{"compound": "AlInGa2S4Se2", "space_group": "P1", "method": "r2SCAN+D3(BJ)", "me* [m_0]": 0.24}
{"compound": "InBiSe", "space_group": "P2_1/m", "method": "v2-sregTM", "me* [m_0]": 0.13}
{"compound": "CsK3H4O4", "space_group": "P1", "method": "DFT-PBEsol", "me* [m_0]": 0.42}
{"compound": "Mg2Si2PSb3", "space_group": "C2", "method": "LAK", "me* [m_0]": 0.34}
{"compound": "BeAgVO4", "space_group": "I-4", "method": "r2SCAN-L", "me* [m_0]": 2.08}
{"compound": "Zn5CdTe5Se", "space_group": "Cm", "method": "GLLB-SC", "me* [m_0]": 0.10}
{"compound": "NaRa2O6Cl", "space_group": "Fm-3m", "method": "DFT-r2SCAN", "me* [m_0]": 0.48}
{"compound": "Rh4As4SO3", "space_group": "Cm", "method": "DFT-r2SCAN", "me* [m_0]": 0.70}
{"compound": "Rb2CdO2", "space_group": "Ibam", "method": "DFT-r2SCAN", "me* [m_0]": 0.36}
{"compound": "Sr2Ca2Pb2P2BiSb", "space_group": "Cm", "method": "DFT-PBEsol", "remark": "doubtful: the gap is so narrow that the bands may be inverted", "me* [m_0]": 0.42}
{"compound": "GaBP2", "space_group": "P-4m2", "method": "DFT-r2SCAN", "me* [m_0]": 0.26}
{"compound": "ScInAl2N4", "space_group": "R3m", "method": "vdW-DF-cx", "me* [m_0]": 0.57}
{"compound": "Pb2TiSiO6", "space_group": "P4/mmm", "method": "DFT-PBEsol", "remark": "doubtful", "me* [m_0]": 0.60}
{"compound": "CuCd2GaS4", "space_group": "I-4", "method": "DFT-PBEsol", "me* [m_0]": 0.10}
{"compound": "Cs2Ba2AsSb", "space_group": "P4mm", "method": "DFT-r2SCAN", "me* [m_0]": 0.30}
{"compound": "Sr4TiSnO8", "space_group": "C2/m", "method": "r2SCAN+D3(BJ)-ATM", "remark": "doubtful", "me* [m_0]": 2.43}